the N + Mn system (two neutral atoms in free space) (lowest electronic state found, head-on collision, by centre-of-mass energy) was studied in scalar-relativistic PBE0 (remark: not checked against measurements), where its r$_{min}$ at 1 eV equals 1.258 Å, its r$_{min}$ at 3 eV equals 1.190 Å, its r$_{min}$ at 10 eV equals 1.062 Å, its r$_{min}$ at 30 eV equals 0.900 Å, its r$_{min}$ at 100 eV equals 0.708 Å and its r$_{min}$ at 300 eV equals 0.538 Å.
Within scalar-relativistic LDA, an isolated pair of neutral Mn and Br atoms (lowest electronic state found, head-on collision, by centre-of-mass energy) (remark: not checked against measurements) is found to have a r$_{min}$ at 1000 eV of 0.559 Å and a r$_{min}$ at 3000 eV of 0.3894 Å.
the K + Pt system (two neutral atoms in free space) (lowest electronic state found, head-on collision, by centre-of-mass energy) was studied in scalar-relativistic r2SCAN (remark: not checked against measurements; lacks spin-orbit coupling, which matters here), where its r$_{min}$ at 1 eV equals 1.816 Å, its r$_{min}$ at 3 eV equals 1.717 Å, its r$_{min}$ at 10 eV equals 1.543 Å, its r$_{min}$ at 30 eV equals 1.336 Å and its r$_{min}$ at 100 eV equals 1.079 Å.
Within scalar-relativistic LDA, the Co + Hg system (two neutral atoms in free space) (lowest electronic state found, head-on collision, by centre-of-mass energy) (remark: not checked against measurements) is found to have a r$_{min}$ at 1 eV of 1.976 Å, a r$_{min}$ at 3 eV of 1.847 Å, a r$_{min}$ at 10 eV of 1.628 Å, a r$_{min}$ at 30 eV of 1.392 Å, a r$_{min}$ at 100 eV of 1.120 Å and a r$_{min}$ at 300 eV of 0.880 Å.
Within scalar-relativistic PBE0, the Sn + Te system (two neutral atoms in free space) (lowest electronic state found, head-on collision, by centre-of-mass energy) (remark: not checked against measurements) is found to have a r$_{min}$ at 1000 eV of 0.736 Å and a r$_{min}$ at 3000 eV of 0.530 Å.
the O + Ni system (two neutral atoms in free space) (lowest electronic state found, head-on collision, by centre-of-mass energy) was studied in scalar-relativistic ωB97M-V (remark: not checked against measurements), where its r$_{min}$ at 1 eV equals 1.258 Å, its r$_{min}$ at 3 eV equals 1.211 Å, its r$_{min}$ at 10 eV equals 1.105 Å, its r$_{min}$ at 30 eV equals 0.949 Å, its r$_{min}$ at 100 eV equals 0.736 Å and its r$_{min}$ at 300 eV equals 0.552 Å.
Within scalar-relativistic PBE0, the Ge + I system (two neutral atoms in free space) (lowest electronic state found, head-on collision, by centre-of-mass energy) (remark: not checked against measurements) is found to have a r$_{min}$ at 1 eV of 1.931 Å, a r$_{min}$ at 3 eV of 1.850 Å, a r$_{min}$ at 10 eV of 1.677 Å, a r$_{min}$ at 30 eV of 1.445 Å, a r$_{min}$ at 100 eV of 1.151 Å and a r$_{min}$ at 300 eV of 0.904 Å.
the Si + I system (two neutral atoms in free space) (lowest electronic state found, head-on collision, by centre-of-mass energy) was studied in scalar-relativistic Hartree-Fock (remark: not checked against measurements), where its r$_{min}$ at 1 eV equals 1.953 Å, its r$_{min}$ at 3 eV equals 1.854 Å, its r$_{min}$ at 10 eV equals 1.660 Å, its r$_{min}$ at 30 eV equals 1.412 Å, its r$_{min}$ at 100 eV equals 1.084 Å and its r$_{min}$ at 300 eV equals 0.811 Å.
an isolated pair of neutral V and Ag atoms (lowest electronic state found, head-on collision, by centre-of-mass energy) was studied in scalar-relativistic r2SCAN (remark: not checked against measurements), where its r$_{min}$ at 1000 eV equals 0.601 Å and its r$_{min}$ at 3000 eV equals 0.417 Å.
an isolated pair of neutral Mg and Rh atoms (lowest electronic state found, head-on collision, by centre-of-mass energy) was studied in scalar-relativistic PBE0 (remark: not checked against measurements), where its r$_{min}$ at 1000 eV equals 0.507 Å and its r$_{min}$ at 3000 eV equals 0.3374 Å.
the Cr + In system (two neutral atoms in free space) (lowest electronic state found, head-on collision, by centre-of-mass energy) was studied in scalar-relativistic ωB97M-V (remark: not checked against measurements), where its r$_{min}$ at 1 eV equals 2.115 Å, its r$_{min}$ at 3 eV equals 1.953 Å, its r$_{min}$ at 10 eV equals 1.680 Å, its r$_{min}$ at 30 eV equals 1.406 Å, its r$_{min}$ at 100 eV equals 1.104 Å and its r$_{min}$ at 300 eV equals 0.838 Å.
Within scalar-relativistic MP2, the Ca + Zn system (two neutral atoms in free space) (lowest electronic state found, head-on collision, by centre-of-mass energy) (remark: not checked against measurements; less sure, as one determinant describes the pair poorly) is found to have a r$_{min}$ at 10 eV of 1.633 Å, a r$_{min}$ at 30 eV of 1.275 Å and a r$_{min}$ at 3000 eV of 0.3484 Å.
Within scalar-relativistic LDA, an isolated pair of neutral O and Xe atoms (lowest electronic state found, head-on collision, by centre-of-mass energy) (remark: not checked against measurements) is found to have a r$_{min}$ at 1 eV of 1.569 Å, a r$_{min}$ at 3 eV of 1.484 Å, a r$_{min}$ at 10 eV of 1.334 Å, a r$_{min}$ at 30 eV of 1.156 Å, a r$_{min}$ at 100 eV of 0.930 Å and a r$_{min}$ at 300 eV of 0.698 Å.
the Y + Hg system (two neutral atoms in free space) (lowest electronic state found, head-on collision, by centre-of-mass energy) was studied in scalar-relativistic CCSD(T) (remark: not checked against measurements), where its r$_{min}$ at 10 eV equals 1.860 Å, its r$_{min}$ at 30 eV equals 1.546 Å and its r$_{min}$ at 100 eV equals 1.231 Å.
the Br + Rb system (two neutral atoms in free space) (lowest electronic state found, head-on collision, by centre-of-mass energy) was studied in scalar-relativistic LDA (remark: not checked against measurements), where its r$_{min}$ at 1000 eV equals 0.621 Å and its r$_{min}$ at 3000 eV equals 0.4377 Å.
the Be + Ti system (two neutral atoms in free space) (lowest electronic state found, head-on collision, by centre-of-mass energy) was studied in scalar-relativistic MP2 (remark: not checked against measurements), where its r$_{min}$ at 1000 eV equals 0.2834 Å and its r$_{min}$ at 3000 eV equals 0.1628 Å.
the Cd + Os system (two neutral atoms in free space) (lowest electronic state found, head-on collision, by centre-of-mass energy) was studied in scalar-relativistic CCSD(T) (remark: not checked against measurements; lacks spin-orbit coupling, which matters here), where its r$_{min}$ at 1 eV equals 2.235 Å, its r$_{min}$ at 3 eV equals 2.056 Å, its r$_{min}$ at 10 eV equals 1.800 Å, its r$_{min}$ at 30 eV equals 1.530 Å and its r$_{min}$ at 100 eV equals 1.235 Å.
Within scalar-relativistic LDA, the Sc + Ti system (two neutral atoms in free space) (lowest electronic state found, head-on collision, by centre-of-mass energy) (remark: not checked against measurements) is found to have a r$_{min}$ at 1 eV of 1.546 Å, a r$_{min}$ at 3 eV of 1.483 Å, a r$_{min}$ at 10 eV of 1.350 Å, a r$_{min}$ at 30 eV of 1.165 Å, a r$_{min}$ at 100 eV of 0.915 Å and a r$_{min}$ at 300 eV of 0.700 Å.
Within scalar-relativistic ωB97M-V, the Cr + Ta system (two neutral atoms in free space) (lowest electronic state found, head-on collision, by centre-of-mass energy) (remark: not checked against measurements) is found to have a r$_{min}$ at 300 eV of 0.834 Å, a r$_{min}$ at 1000 eV of 0.627 Å and a r$_{min}$ at 3000 eV of 0.452 Å.
Within scalar-relativistic Hartree-Fock, the Ag + Au system (two neutral atoms in free space) (lowest electronic state found, head-on collision, by centre-of-mass energy) (remark: not checked against measurements) is found to have a r$_{min}$ at 1 eV of 2.148 Å, a r$_{min}$ at 3 eV of 2.011 Å, a r$_{min}$ at 10 eV of 1.793 Å, a r$_{min}$ at 30 eV of 1.552 Å, a r$_{min}$ at 100 eV of 1.258 Å and a r$_{min}$ at 300 eV of 0.998 Å.
the S + Kr system (two neutral atoms in free space) (lowest electronic state found, head-on collision, by centre-of-mass energy) was studied in scalar-relativistic Hartree-Fock (remark: not checked against measurements), where its r$_{min}$ at 1 eV equals 2.583 Å, its r$_{min}$ at 3 eV equals 2.071 Å, its r$_{min}$ at 10 eV equals 1.621 Å, its r$_{min}$ at 30 eV equals 1.342 Å, its r$_{min}$ at 100 eV equals 1.048 Å and its r$_{min}$ at 300 eV equals 0.767 Å.
the Cl + Mn system (two neutral atoms in free space) (lowest electronic state found, head-on collision, by centre-of-mass energy) was studied in scalar-relativistic r2SCAN (remark: not checked against measurements), where its r$_{min}$ at 1 eV equals 1.610 Å, its r$_{min}$ at 3 eV equals 1.538 Å, its r$_{min}$ at 10 eV equals 1.384 Å, its r$_{min}$ at 30 eV equals 1.173 Å, its r$_{min}$ at 100 eV equals 0.902 Å and its r$_{min}$ at 300 eV equals 0.695 Å.
the Mn + Tc system (two neutral atoms in free space) (lowest electronic state found, head-on collision, by centre-of-mass energy) was studied in scalar-relativistic r2SCAN (remark: not checked against measurements; r2SCAN's free Tc atom has a configuration that isn't the lowest in CCSD(T)), where its r$_{min}$ at 1 eV equals 1.609 Å, its r$_{min}$ at 3 eV equals 1.515 Å, its r$_{min}$ at 10 eV equals 1.374 Å, its r$_{min}$ at 30 eV equals 1.209 Å and its r$_{min}$ at 100 eV equals 0.995 Å.
Within scalar-relativistic ωB97M-V, an isolated pair of neutral B and Pb atoms (lowest electronic state found, head-on collision, by centre-of-mass energy) (remark: not checked against measurements; lacks spin-orbit coupling, which matters here) is found to have a r$_{min}$ at 1 eV of 1.687 Å, a r$_{min}$ at 3 eV of 1.581 Å, a r$_{min}$ at 10 eV of 1.382 Å, a r$_{min}$ at 30 eV of 1.146 Å and a r$_{min}$ at 100 eV of 0.874 Å.